Computed values

1. BaIrAs₂ in Cmcm, (0 0 1) facet, film thickness 9.0 Å: HSEsol work function 3.48 eV
2. InSb2Te4, neutral Te-on-In antisite in a sheet, 28-atom cell: sX-LDA work function 4.90 eV
3. Co₂Pt, film, in (110) orientation,, approximately 7 Å thick, {100} in cubic notation: HSE (remark: doubtful: the cells may be in different spin or electronic states, so their differences needn't come from the stated change) work function 4.66 eV
4. IrRh₈ in I4/mmm, (0 0 1) facet, film thickness 7.6 Å: r²SCAN+D3(BJ)+SOC work function 5.14 eV
5. Pd₆Ag₂B in Fm3̄m, (1 1 1) facet, film thickness 13.9 Å: r²SCAN+SOC work function 4.84 eV
6. NbW2Mo in F-43m, (110) surface, 9.0 Å film: HSE work function 4.67 eV
7. LaCoGeN in P4/nmm, (1 0 0) facet, film thickness 3.8 Å: PBEsol+SOC work function 3.18 eV
8. Ba₂Cu₃Se₂O₂ in I4/mmm, (1 0 0) facet, film thickness 6.0 Å: HSE (remark: doubtful) work function 4.10 eV
9. Cr₂Pd₂C in R3̄m, (101̄1) facet, film thickness 9.6 Å: HSEsol (remark: doubtful) work function 4.46 eV
10. Ca3Mg2Al in P4/mmm, (110) surface, 5.4 Å film: HSE work function 2.99 eV
11. MgPd2As in Cmcm, (001) surface, 10.8 Å film: GGA-PBEsol work function 4.20 eV
12. Sc₂ZrN₃, film, in (001) orientation,, roughly 10 Å in thickness, a {110} face of the cubic parent, outermost scandium substituted with aluminum: HISS work function 4.36 eV